theta-Al₂O₃ in No. 12, magnesium dopant on an aluminum site next to a hafnium dopant on an aluminum site, charge +1, spin 1/2, on the Al site with 6 O at a mean 1.93 Å and the Al site with 6 O at a mean 1.93 Å, about C1 symmetry, nucleus: O with 2 Al at 1.83 to 1.96 Å and 1 Mg at 2.08 Å, with the most spin / HSE06 (remark: HSE06, which gave the structure, may spread the hole too far) / principal component of A(¹⁷O) with the smallest absolute value 69.5 MHz / intermediate-magnitude principal value of the ¹⁷O hyperfine tensor 70.0 MHz / ¹⁷O A-tensor eigenvalue of largest magnitude -288 MHz / core spin-polarisation contribution to A_iso(¹⁷O) 100 MHz